a Ge dangling bond (backed by three Si) with added Cl near the interface of SiO2 on relaxed Si0.75Ge0.25(001), 0.6 Å into the Si0.75Ge0.25 from interface 2 by DFT-r2SCAN (remark: one site in one model; the site was built around H, so may be tight; a lower structure may be missing; not checked against measurements) -> passivation energy referenced to molecular Cl2 (negative = exothermic, E_F at mid-gap of Si0.75Ge0.25) -1.69 eV, passivation reaction energy (negative if exothermic) from HCl, releasing 1/2 H2, Fermi level at mid-gap of Si0.75Ge0.25 -0.72 eV
Ge(100)-(2×1), with one H on each dimer atom, after adsorbing 2.3 HCl per nm², 1.28 nm² cell by r2SCAN+rVV10 (remark: a rebuilt layer, which a real surface needn't reach; from a provisional projection) -> mean ICOHP of the intact Ge–Ge back bonds before modification, for surface Ge bonded to 1 Cl of the added atoms -5.16 eV, bond-averaged ICOHP for intact back bonds from surface Ge with 1 added Cl to neighboring Ge, after modification -5.28 eV
ZnInGaO4 in R3m, Pb_Ga defect, ordered model, q = +1, n_def = 1×10²⁰ cm⁻³, T = 300 K, BTE-RTA without phonon-carrier scattering by r2SCAN + T-matrix and Boltzmann transport (remark: this method missed its lab check on dopants that give free carriers; the defect's scattering is probably a little low; the real, disordered material conducts heat much less well) -> ν at 50% cumulative κ_L 1.3 THz, phonon mean free path at 50% cumulative thermal conductivity 200 nm
amorphous In-Ga-Zn oxide (In:Ga:Zn = 1:2:1), O atom (bonded to 1 Ga and 2 Zn; 3.53 Å from the defect) at an O vacancy (charge +2; the missing O was bonded to 1 In, 1 Ga and 1 Zn; nearest metals Ga at 1.9 Å, Zn at 2.1 Å, In at 3.0 Å, In at 3.1 Å and In at 3.4 Å) by DFT-r2SCAN (remark: not checked against measurements; a learned potential made the glass; the structure isn't a minimum in HSE06; includes a lasting rearrangement of the glass; without the cell's charged background, about 0.2 eV higher per unit of positive charge; with the core hole its sign may differ) -> O 1s XPS binding energy shift (initial-state approximation) referenced to the mean of all O sites in the defect-free film -0.20 eV, change in the atom's initial-state O 1s binding energy on introducing the defect 0.17 eV